Simulation summary

Crystal & Symmetry & System & Theory & Remark & Result \\
\hline
Si & - & point defect $\mathrm{Mn_{i}}$, charge +2, spin 5/2, about Td symmetry, nucleus: Si with 4 Si at 2.35 to 2.43 Å and 1 Mn at 2.48 Å, 2.48 Å from the atom with the most spin, mean of 4 alike & r²SCAN on HSE06 geometries & - & Voronoi atomic spin population ρ 0.073 electrons \\
beta-Si$_3$N$_4$ & - & point defect $\mathrm{Fe_{i}}$, charge 0, spin 1, about S6 symmetry, nucleus: Si with 4 N at 1.73 to 1.75 Å, 2.77 Å from the atom with the most spin, mean of 6 alike & r²SCAN on HSE06 geometries & - & Voronoi atomic spin population ρ -0.015 electrons \\
m-HfO$_2$ & - & point defect $\mathrm{Si_{Hf}}$, charge +1, spin 1/2, about C1 symmetry, nucleus: Hf with 7 O at 2.02 to 2.39 Å, 2.07 Å from the atom with the most spin & r²SCAN on HSE06 geometries & - & Voronoi atomic spin population ρ -0.013 electrons \\
quartz (SiO$_2$) & P3$_2$21 & $\mathrm{H_{i}}$–$\mathrm{Zr_{Si}}$ center, charge 0, spin 1/2, about C1 symmetry, nucleus: Zr with 4 O at 1.93 to 2.19 Å, part of the defect and with the most spin & PBEsol on HSE06 geometries & this charge is never the stable one & Voronoi atomic spin population ρ 0.530 electrons \\
zincblende SiGe & - & point defect $\mathrm{V_{Ge}}$, an ordered alloy, charge -1, spin 1/2, about Cs symmetry, nucleus: Ge with 4 Si at 2.40 to 2.46 Å, 2.46 Å from the atom with the most spin & PBEsol on HSE06 geometries & a lower, rearranged state exists; the state is in doubt; the ground state is unsure & Voronoi atomic spin population ρ 0.047 electrons \\
4H-SiC & - & point defect $\mathrm{Ti_{i}}$, 4H polytype, charge +1, spin 3/2, about C3v symmetry, nucleus: Ti with 6 C at 2.12 to 2.34 Å and 6 Si at 2.22 to 2.47 Å, part of the defect and with the most spin & HSE06 & - & Voronoi atomic spin population ρ 1.552 electrons; l = 0 projected spin population in the atom's PAW sphere 0.013 electrons; p-orbital spin population in the atom's PAW sphere 0.022 electrons; integrated d spin density inside the atomic PAW sphere 1.507 electrons \\